| formula | space group | system | functional | mean nearest-neighbor separation [Å] | vertical distance between the film's topmost and bottommost nuclei [Å] | closest atom–atom distance [Å] |
|---|---|---|---|---|---|---|
| orthorhombic CTaTi | No. 74 | (110) surface plane, 4.3 Å thin film | DFT-PBEsol | 2.103 | 2.486 | 2.101 |
| tetragonal GeTeZr | No. 129 | (100) surface plane, 3.9 Å thin film | DFT-PBEsol | 2.701 | 3.587 | 2.453 |